DFT results

At the r2SCAN ΔSCF on r2SCAN+rVV10 geometries level, a Cl atom (bonded to Ta; Cl-Ta 2.25 Å) of intact adsorbed TaCl5 on amorphous SiO2 with 4.1 Si-CH3 groups/nm² (θ = 0.69 nm⁻²) (remark: not checked against measurements; one small patch, and a learned potential made the glass) shows a ΔE_b(Cl 2p3/2) relative to the Ta-bound Cl site in an isolated TaCl5 molecule (2.27 Å from its non-H neighbor) of -1.36 eV, an initial-state part of the Cl 2p3/2 shift (relative to Cl bonded to Ta in gaseous TaCl5, 2.27 Å from its heavy neighbour) of -0.65 eV and a final-state (screening) part of the Cl 2p3/2 shift (relative to Cl bonded to Ta in gaseous TaCl5, 2.27 Å from its heavy neighbour) of -0.71 eV. According to HSE06 on r2SCAN geometries, a Zn atom (neighbours O at 1.89, 1.92, 2.00 and 2.01 Å; nearest metal Ga at 2.73 Å; 2.33 Å from the defect) at interstitial H (charge 0; as H on metal; nearest metals Zn at 1.7 Å, Zn at 2.3 Å, Zn at 2.9 Å, Ga at 3.1 Å and In at 3.4 Å) in amorphous InGaZnO4 of low density (5.24 g/cm³) (remark: a learned potential made the glass; this form is never the stable one in HSE06) has a s-projected atomic spin population (PAW sphere) of -0.003 electrons, a p-electron spin moment of the atom within its PAW sphere of -0.003 electrons and a net spin of d character in the atom's projector augmented-wave sphere of 0.005 electrons. At the HSE06-D3(BJ)//r2SCAN+rVV10 level, the reaction O-[C3H9Si]* + Hf(NEtMe)4 → O-Hf(NEtMe)3* + [C3H9Si]NEtMe (Hf(NEtMe)4 = tetrakis(ethylmethylamido)hafnium) at a full inhibitor layer of (dimethylamino)trimethylsilane (bound by SiMe3(NMe2) + H* → SiC3H9* + C2H7N; 2.5 per nm²) on amorphous HfO2 with 6.7 OH per nm² (1.19 nm² cell) (remark: not checked against measurements; one patch of a glass that a learned potential made) shows an apparent barrier (transition state vs. separated reactants) of 2.20 eV, a surface reaction barrier starting from the adsorbed state of 3.28 eV, an energy change of reaction from isolated reactants to adsorbed products of 0.18 eV and a reaction energy including product desorption, relative to the separated reactants of -0.64 eV. According to HSE06 on r2SCAN geometries, a Zn atom (bonded to 5 O; to 4 O without the defect; 3.80 Å from the defect) at an O vacancy holding one H (charge -1; as H on metal; the missing O was bonded to 2 In and 2 Zn; nearest metals In at 1.6 Å, In at 1.9 Å, In at 2.5 Å, Zn at 2.5 Å and Zn at 2.8 Å) in amorphous In-Ga-Zn oxide (In:Ga:Zn = 5:1:6) (remark: such values missed their lab check; a learned potential made the glass; it may ionize in a larger cell; metals trap two of the electrons, and in HSE06 such forms are almost never as stable as charge +1; includes a lasting rearrangement of the glass) has a C_Q (e²qQ/h) of ⁶⁷Zn of -23.0 MHz. According to r2SCAN with half a core hole, an O atom (neighbours In at 2.08 Å (which has 5 O), In at 2.11 Å (6 O), In at 2.16 Å (6 O)) in amorphous InGaZnO_x (In/Ga/Zn molar ratio 10/1/1) (undefected host, quenched structure no. 2, broadening width 1 eV, energies corrected to reproduce the experimental peak in ZnO) (remark: such values missed their lab check; a learned potential made the glass) has an E_onset (O K-edge, σ = 0.25 Mb) of 530.92 eV, a spectral centroid E_c of the oxygen K-edge absorption in the range 528 to 548 eV of 538.36 eV, an O K-edge XANES peak energy (peak 1 of 2) of 533.3 eV and an energy of the 2nd of 2 peaks in the O K-edge XANES of 537.6 eV. According to GGA-PBEsol, Ca-Si co-doped wurtzite Al0.75Sc0.25N with 4.17% Ca and 4.17% Si on the cation sites (cell and ions relaxed to zero stress, single Al32Sc12Si2Ca2N48 SQS cell) (remark: the same calculation in r2SCAN+rVV10 missed its lab check) has an ε∞ (E ⊥ c) of 5.28 and an electronic contribution-only relative permittivity ε_∞,33, 3 ∥ c of 5.53. According to rev-vdW-DF2, BHN(C(CH3)(NCH3))(CH3) on Ru(0001) has a d_min(B–Ru), adsorbate B to surface Ru of 2.11 angstrom, a d_min(H–Ru), adsorbate H to surface Ru of 1.83 angstrom, a d_min(N–Ru), adsorbate N to surface Ru of 2.09 angstrom, a d_min(C–Ru), adsorbate C to surface Ru of 2.14 angstrom, an internal B-H bond length of the adsorbate of 1.32 angstrom and an internal B-N bond length of the adsorbate of 1.47 angstrom. At the scalar-relativistic LDA level, the isolated neutral N–Sr diatomic system (lowest electronic state found, relative to the separated-atom limit) (remark: not checked against measurements) shows a pair potential V(r) at r = 0.15 Å of 8879.1 eV, a pair potential V(r) at r = 0.2 Å of 5161.8 eV, a pair potential V(r) at r = 0.25 Å of 3340.1 eV, a pair potential V(r) at r = 0.3 Å of 2225.7 eV, a pair potential V(r) at r = 0.35 Å of 1521.9 eV and a pair potential V(r) at r = 0.4 Å of 1071.3 eV. At the r2SCAN+rVV10 level, the reaction N-H* + Hf(NMe2)4 → N-Hf(NMe2)3* + HNMe2 (Hf(NMe2)4 = tetrakis(dimethylamido)hafnium) at a full inhibitor layer of butanoic acid (bound by nPrCOOH + NH2* → C4H7O2* + NH3; 4.3 per nm²) on a-Si3N4 with 4.3 NH2/nm² and 4.3 NH/nm² (surface cell area 1.16 nm²) (remark: not checked against measurements; from a constrained structure, not a true saddle; its edge-sharing tetrahedra may be unusually reactive; one patch of a glass that a learned potential made; the slab has a lower form) shows an apparent barrier (transition state vs. separated reactants) of 4.07 eV, a surface reaction barrier starting from the adsorbed state of 4.81 eV and a ΔE_TS = E_TS(with inhibitor) − E_TS(without inhibitor), best site on each surface of 4.98 eV. At the HSE06 on r2SCAN geometries level, an H atom (neighbours In at 1.82 Å (which has 5 O); nearest O at 2.59 and 2.65 Å) at interstitial H (charge -1; as H on metal; nearest metals In at 1.8 Å, In at 2.6 Å, In at 2.7 Å, In at 3.0 Å and In at 3.1 Å) in amorphous In-Zn oxide (In:Zn = 5:1) (remark: such values missed their lab check, which had only other elements; a learned potential made the glass; usually not the lowest form at this charge) shows a C_Q (e²qQ/h) of ²H of 0.045 MHz and an asymmetry η_Q of the quadrupole coupling tensor of 0.11. At the rev-vdW-DF2 level, the detachment of the hexafluoroacetylacetonato ligand from Ir(hfac)(CO) to form Ir(CO) on Ir(211) (reactant and both products adsorbed) (hfac: hexafluoroacetylacetonate) (remark: this method missed its lab check; no saddle was found on the path) shows a peak energy of the proposed reaction pathway with respect to the adsorbed reactant of 0.26 eV. According to scalar-relativistic ωB97M-V, the isolated neutral V–Ta diatomic system (lowest electronic state found, relative to the separated-atom limit) (remark: not checked against measurements) has a pair potential V(r) at r = 0.7 Å of 639.0 eV, a pair potential V(r) at r = 0.8 Å of 361.5 eV and a pair potential V(r) at r = 0.9 Å of 208.0 eV.